DFT results

formula	symmetry	case	method	remark	result
C11H17NSe3	P1, no. 1	-	r2SCAN+D4	doubtful: the cell isn't fully relaxed	conduction-band effective mass 3.98 m₀
WHf3S4Se4	R3m, no. 160	-	SevenNet-l3i5 (machine-learned potential)	-	VRH shear modulus G 16.74 GPa; Young's modulus (Voigt–Reuss–Hill average) 43.88 GPa; C11 64.37 GPa; C12 28.74 GPa; C13 24.35 GPa; C33 64.76 GPa
AlSeCl	Pmmn	at 1 GPa	DD-r2SCANH	-	calculated bandgap energy 2.7 eV
TiTa2NbS8	P2/m	-	HSE06+D3(BJ)	-	E_f -1.3 eV atom⁻¹
Mn2PtIn3	P4/mmm	-	LDA	-	calculated bandgap energy 0.0 eV
Cu2InBi	Pmm2, no. 25	-	r²SCAN	without LO-TO splitting	highest phonon wavenumber at q = 0 (without LO–TO splitting) 184 1/cm
In2Se5	Cc	-1% uniaxial strain along [100]	r2SCANh	-	calculated minimum direct band gap 2.106 eV
Ga3Al2N4P	Cm, no. 8	-	SevenNet-0 (machine-learned potential)	-	VRH shear modulus G 61.48 GPa; Young's modulus (Voigt–Reuss–Hill average) 159.0 GPa; VRH Poisson's ratio 0.293; empirically predicted hardness H_V 9.284 GPa; longitudinal acoustic velocity (polycrystalline average) 6.797 km/s; polycrystalline transverse sound velocity 3.679 km/s